Within r²SCAN, AlB2-type VB2 in P6/mmm is found to have a magnetic moment per atom of 0.00 μB per atom. Within a test of r2SCAN+U's magnetic order (no splitting calculated), CoMnO2 in Pmn21 is found to have a HSE06-calculated average altermagnetic (AM) splitting of opposite-spin bands of 0.000 eV.